{"compound": "rhombohedral PbTm₂Te", "space_group": "R3̄m", "method": "r2SCAN+rVV10", "crystallographic density Dx [g cm⁻³]": 9.65, "formation energy ΔEcp relative to the most competing phases [meV/atom]": 15, "N(EF) [per eV per atom]": 0.15}
{"compound": "orthorhombic InK₃As₂(110) slab", "space_group": "Ibam", "method": "r2SCAN+rVV10", "surface formation energy [J/m2]": 0.40}
{"compound": "ferroelectric orthorhombic ZrO₂", "system": "vanadium at the Zr position", "method": "the study of a defect (r2SCAN, against HSE06's band edges)", "formation energy of the defect with the Fermi level at mid-gap, under growth conditions that favour it [eV]": 1.03}
{"compound": "tetragonal Ga₄Co₃Mn", "space_group": "P4/mmm", "method": "DFT (r2SCAN)", "crystallographic density Dx [g cm⁻³]": 8.70, "formation energy ΔEcp relative to the most competing phases [meV/atom]": 39, "E_coh per atom [eV atom⁻¹]": 3.78, "N(EF) [per eV per atom]": 0.36}